When the reaction 1/2 Cl2(g) → Cl(surface) on monolayer MoS2, after adsorbing 11.5 Cl per nm² (1.40 nm² cell) is calculated with r2SCAN+rVV10 (remark: not checked against measurements; a rebuilt layer, which a real surface needn't reach), the mean energy change of the reaction on going from zero to this coverage is -0.04 eV and the incremental reaction energy, averaged from 8.6 per nm² up to this coverage is -0.22 eV. When the reaction 1/2 F2(g) → F(surface) on TiN(111), with a full layer of O in the places of the next N, after adsorbing 6.5 F per nm² (0.93 nm² cell) is calculated with rev-vdW-DF2//r2SCAN+rVV10 (remark: not checked against measurements; a rebuilt layer, which a real surface needn't reach), the mean energy change of the reaction on going from zero to this coverage is -3.52 eV and the incremental reaction energy, averaged from 3.2 per nm² up to this coverage is -3.11 eV.